Calculated properties

rev-vdW-DF2 predicts that the band of the antisymmetric Ru-N stretch of NH2 bonded to two Ru (one mode per cell) at the reacting site before the step NH2* → NH* + H* (earlier: NH2 is adsorbed alone) on bare Ru(0001) surface (computational cell 1.0 nm² in area) (remark: not checked against measurements) has an infrared intensity per cell for polarization perpendicular to the surface of 0.0 km/mol.
r2SCAN+rVV10 predicts that the band of the antisymmetric deformation of CH3 bonded to Si (mixed with the antisymmetric deformation of CH3 bonded to N; 4 modes per cell) at the reacting site before the step O-H* + O-SiMe2(NMe2)* → (O)2SiMe2* + HNMe2 (earlier: SiMe2(NMe2)2 binds at O-H and loses NMe2 as HNMe2) on hydroxylated α-Al2O3(0001) (15.3 bridging OH/nm²) (computational cell 1.4 nm² in area) (remark: not checked against measurements) has an infrared intensity per cell for polarization perpendicular to the surface of 0.2 km/mol.
DFT (PBEsol) predicts that the band of the wag of NH2 bonded to Al (mixed with the torsion of NH2 bonded to Al; 5 modes per cell) at the reacting site before the step N-H* + MoO2Cl2 → N-MoO2Cl* + HCl on (10-10) surface of AlN with one NH2 group bonded to each outermost aluminum and one hydrogen atom to each outermost nitrogen (computational cell 0.9 nm² in area) (remark: not checked against measurements; less sure, as it couples to atoms that were held) has an infrared intensity per cell for polarization perpendicular to the surface of 8.0 km/mol.
DFT (PBEsol) predicts that the band of the C-C stretch of CH bonded to two C and Ru (mixed with the bend of CH bonded to two C and Ru; the 2nd highest in wavenumber of 3 such; one mode per cell) at the reacting site after the step Si-H* + Ru(EtCp)(dmpd) → Si-Ru(EtCp)* + Hdmpd (dmpd = 2,4-dimethylpentadienyl) on H/Si(100)-(2×1) at 1 ML coverage (one H on each dimerized Si) (computational cell 1.2 nm² in area) (remark: not checked against measurements; the product may have lower forms; rough, from few k-points) has a per-cell infrared absorption intensity summed over x and y in the surface plane of 3.6 km/mol.
DFT (PBEsol) gives the band of the rock of SiH3 bonded to O (mixed with the skeletal bend at SiH3 bonded to O; 2 modes per cell) at the reacting site before the step O-SiH3* + H2O → O-SiH2(OH)* + H2 (earlier: SiH3(NiPr2) binds at O-H and loses NiPr2 as HNiPr2) on OH-terminated amorphous InGaZnO4 (6.9 OH nm⁻²) (computational cell 1.2 nm² in area) (remark: not checked against measurements; one small patch, and a learned potential made the glass; rough, from few k-points) a per-cell infrared absorption intensity summed over x and y in the surface plane of 68 km/mol.
DFT (PBEsol) gives the band of the O-H stretch of OH bonded to Si (the lower in wavenumber of 2 such; 2 modes per cell) at the reacting site after the step O-HfCl3* + Me2NNH2 → O-HfCl2(NHNMe2)* + HCl (earlier: HfCl4 binds at O-H and loses Cl as HCl) on (101)-oriented alpha-cristobalite SiO2 with 4.9 Q3 Si-OH surface sites per nm² (computational cell 1.6 nm² in area) (remark: not checked against measurements; the product may have lower forms) an infrared intensity per cell for polarization perpendicular to the surface of 17 km/mol.
rev-vdW-DF2 predicts that the band of the rock of CH3 bonded to Si (mixed with the antisymmetric Si-C stretch of CH3 bonded to Si; the 2nd highest in wavenumber of 3 such; 2 modes per cell) at the reacting site after the step SiMe3(NMe2) → SiMe3* + NMe2* on bare GaAs(110) (1.4 nm² cell) (remark: not checked against measurements; the product may have lower forms) has an infrared intensity per cell for polarization perpendicular to the surface of 1.3 km/mol.
DFT (PBEsol) predicts that the band of the N-H stretch of hydrogen-bonded NH bonded to Hf and Si (one mode per cell) at the reacting site after the step N-H* + HfCl4 → N-HfCl3* + HCl on β-Si3N4(10-10) surface terminated with 4.5 NH2 and 4.5 NH per nm² (computational cell 1.3 nm² in area) (remark: not checked against measurements; the product may have lower forms; rough, from few k-points) has a per-cell infrared absorption intensity summed over x and y in the surface plane of 830 km/mol.
rev-vdW-DF2 predicts that the band of the O-H stretch of hydrogen-bonded OH bonded to two Hf (one mode per cell) at the reacting site before the step O-H* + Ru(EtCp)(dmpd) → O-Ru(EtCp)* + Hdmpd (dmpd = 2,4-dimethylpentadienyl) on OH-covered monoclinic HfO2(-111) (2.3 terminal OH nm⁻², 2.3 bridging OH nm⁻²) (computational cell 1.3 nm² in area) (remark: not checked against measurements) has an infrared intensity per cell for polarization perpendicular to the surface of 38 km/mol.
r2SCAN+rVV10 gives the band of the bend of SH bonded to Si and Zn (mixed with the rock of CH3 bonded to Si; the higher in wavenumber of 2 such; one mode per cell) at the reacting site after the step S-H* + SiMe3(NMe2) → S-SiMe3* + HNMe2 on sphalerite-type ZnS(110) with a 2:1 mix of molecular and dissociated (SH + H) H2S, totaling one molecule per surface Zn (computational cell 1.2 nm² in area) (remark: not checked against measurements; the product may have lower forms) an infrared intensity per cell for polarization perpendicular to the surface of 0.7 km/mol.
rev-vdW-DF2 gives the band of the C-H stretch of CH3 bonded to C (the higher in wavenumber of 2 such; one mode per cell) at the reacting site before the step Et* → CH2=CH2* + H* (earlier: Et is adsorbed alone) on bare Mo(110) surface (computational cell 1.1 nm² in area) (remark: not checked against measurements) an infrared intensity per cell for polarization perpendicular to the surface of 7.2 km/mol.
DFT (PBEsol) predicts that the band of the twist of BH2 bonded to two Si (mixed with the wag of H bonded to B and Si; one mode per cell) at the reacting site after the step B2H6(g) → BH3* + BH3(g) (at the two atoms of one dimer (bare Si and bare Si)) on (2×1)-reconstructed Si0.25Ge0.75(001) surface terminated with hydrogen except at the reaction site (computational cell 2.5 nm² in area) (remark: not checked against measurements; the product may have lower forms; rough, from few k-points) has a per-cell infrared absorption intensity summed over x and y in the surface plane of 0.9 km/mol.
r2SCAN+rVV10 gives the band of the rock of CH3 bonded to N (mixed with the antisymmetric deformation of CH3 bonded to N; the highest in wavenumber of 3 such; 3 modes per cell) at the reacting site after the step Ge-H* + Hf(NMe2)4 → Ge-Hf(NMe2)3* + HNMe2 on hydrogen-terminated germanium (111) with one hydrogen atom on every surface atom (computational cell 1.2 nm² in area) (remark: not checked against measurements; the product may have lower forms) an infrared intensity per cell for polarization perpendicular to the surface of 11 km/mol.
DFT (PBEsol) predicts that the band of the umbrella of CH3 bonded to Si (3 modes per cell) at the reacting site after the step O-H* + SiMe3(NMe2) → O-SiMe3* + HNMe2 on hydroxyl-terminated bixbyite Y2O3(111) with 3.1 bridging OH groups per square nanometer (computational cell 1.9 nm² in area) (remark: not checked against measurements; the product may have lower forms) has an infrared intensity per cell for polarization perpendicular to the surface of 25 km/mol.